- Pmc21 ScAlN2(010) [wurtzite (10-10)] on P-4m2 InGaP2(100) [zincblende (110)], fit 2: r2SCAN+rVV10 with HSE06 band edges E_v(ScAlN2) - E_v(InGaP2) -1.87 eV, E_c(ScAlN2) - E_c(InGaP2) 0.556 eV
- Im-3m K(110) on P63/mmc MoS2(0001): r2SCAN+rVV10 with HSE06 band edges (remark: this method failed a lab check: a barrier's change between two metals on one substrate) n-type SBH 0.398 eV, p-type SBH 1.05 eV
- Cmcm Nb2B3(010) on P4/mmm TiAl(001): r2SCAN+rVV10 ideal work of separation (W_sep) 4.36 J/m2, shortest distance across the interface 2.69 angstrom, work function difference (Nb2B3 minus TiAl) -0.406 eV
- R3m GeTe(11-20)/R-3m Ca2PI(10-14) heterojunction: r2SCAN+rVV10 with HSE06 band edges E_v(GeTe) - E_v(Ca2PI) 0.680 eV, E_c(GeTe) - E_c(Ca2PI) -0.940 eV
- CsOCN (space group #46): TASK calculated direct–fundamental bandgap difference (TASK) 0.00 eV
- Al/CdTe(110) Schottky contact: r2SCAN with HSE06 band edges (remark: this method failed a lab check: a barrier's change between two contacts on one III–V crystal; this method failed a lab check: a barrier's change between two nitrides or other such compounds on Si or Ge) n-type SBH 0.201 eV, p-type SBH 1.04 eV; vs expt.: Al on CdTe: Schottky barrier for electrons = 0.76 eV (300 K, n-type, highest reported value), Schottky barrier for holes = 0.68 eV (interface Fermi level relative to valence-band maximum)
- Fm-3m ScN(100) on I41/a ZrGeO4(001): r2SCAN+rVV10 ideal work of separation (W_sep) 1.07 J/m2, shortest distance across the interface 1.97 angstrom, interface dipole (ID) -1.16 eV
- Pm-3m NbRh3(100) on Fm-3m CdF2(111), fit 3: r2SCAN+rVV10 (remark: this method failed a lab check: work of separation) ideal work of separation (W_sep) 1.58 J/m2
- P-3m1 PdTe2(0001) on P63/mmc BaAgSb(0001): r2SCAN+rVV10 shortest distance across the interface 3.29 angstrom, interface dipole (ID) 3.29 eV
- I41/a SrZnF4(101)/R-3c Al2O3(01-12) heterojunction: r2SCAN+rVV10 with HSE06 band edges E_v(SrZnF4) - E_v(Al2O3) -2.22 eV, E_c(SrZnF4) - E_c(Al2O3) -2.76 eV
- Fm-3m NaCl(100)/Pm-3m CsPbCl3(100) heterojunction: r2SCAN+rVV10 with HSE06 band edges E_v(NaCl) - E_v(CsPbCl3) -2.74 eV, E_c(NaCl) - E_c(CsPbCl3) 2.39 eV
- Fd-3m LaPt2(100) on Fm-3m Cu(100), fit 2: r2SCAN+rVV10 ideal work of separation (W_sep) 2.73 J/m2, shortest distance across the interface 2.48 angstrom, work function difference (LaPt2 minus Cu) -0.639 eV